r²SCAN predicts that CaMg2Au2Ga2 (R-3m) has an average QTAIM atomic volume of Ca of 14.6 Å3, an average QTAIM atomic volume of Mg of 6.8 Å3, an average QTAIM atomic volume of Au of 35.8 Å3 and an average QTAIM atomic volume of Ga of 22.1 Å3.
r²SCAN gives YCo3Si2 (No. 74) an average QTAIM atomic volume of Y of 14.1 Å3, an average QTAIM atomic volume of Co of 13.7 Å3 and an average QTAIM atomic volume of Si of 12.2 Å3.
r²SCAN gives TaZnGa2 (P4/mmm) an average QTAIM atomic volume of Ta of 16.1 Å3, an average QTAIM atomic volume of Zn of 13.8 Å3 and an average QTAIM atomic volume of Ga of 15.6 Å3.
r²SCAN predicts that LaYAgAu (No. 38) has an average QTAIM atomic volume of La of 23.8 Å3, an average QTAIM atomic volume of Y of 18.0 Å3, an average QTAIM atomic volume of Ag of 29.5 Å3 and an average QTAIM atomic volume of Au of 33.3 Å3.
r2SCAN+rVV10 predicts that RbKHgCl4 (No. 11) has an average QTAIM atomic volume of Rb of 28.4 Å3, an average QTAIM atomic volume of K of 21.3 Å3, an average QTAIM atomic volume of Hg of 23.8 Å3 and an average QTAIM atomic volume of Cl of 35.2 Å3.
r²SCAN predicts that V2PdPt3 (No. 65) has an average QTAIM atomic volume of V of 9.7 Å3, an average QTAIM atomic volume of Pd of 14.8 Å3 and an average QTAIM atomic volume of Pt of 17.9 Å3.
r2SCAN+U predicts that Ba5Ti4TaO15 (No. 65) has an average QTAIM atomic volume of Ba of 20.5 Å3, an average QTAIM atomic volume of Ti of 7.2 Å3, an average QTAIM atomic volume of Ta of 8.8 Å3 and an average QTAIM atomic volume of O of 12.4 Å3.
r2SCAN+U+rVV10 gives CuSbF5 (No. 15) an average QTAIM atomic volume of Cu of 9.3 Å3, an average QTAIM atomic volume of Sb of 18.5 Å3 and an average QTAIM atomic volume of F of 14.1 Å3.